Calculated properties

## Cd1 Sn1 Te4 Zn2 (C2/m)
r2SCAN+SOC results
remark: doubtful: it includes the strain energy of another functional's geometry
ΔH$_{f}$: -0.28 eV atom⁻¹

## Ba1 N2 S4 Sr1 Ta2 (I4mm)
SevenNet-0 (machine-learned potential) results
ΔH$_{f}$: -1.30 eV atom⁻¹

## NiAgTe (P4/nmm)
HSE06 results
ΔH$_{f}$: -0.11 eV atom⁻¹

## Li6 O1 Te2 (P$\bar{3}$m1)
HSE06 results
remark: doubtful: it includes the strain energy of another functional's geometry
ΔH$_{f}$: -1.35 eV atom⁻¹